Calculated properties

Formula & Space group & Method & Reflectivity at 450 nm [%] & Reflectivity at 550 nm [%] & Reflectivity at 633 nm [%] & Reflectivity at 650 nm [%] \\
\hline
CaYAuSn & F-43m & DFT (r2SCAN) & 52 & 51 & 50 & 48 \\
lanthanum platinum gold boride LaPt$_{3}$AuB & P6/mmm, No. 191 & DFT (r2SCAN) & 50 & 52 & 54 & 54 \\
strontium rhodium boride SrRh$_{4}$B & P6/mmm, No. 191 & DFT (r2SCAN) & 60 & 63 & 62 & 62 \\
PdAu$_{6}$ intermetallic & R$\bar{3}$m, No. 166 & DFT (r2SCAN) & 54 & 64 & 69 & 70 \\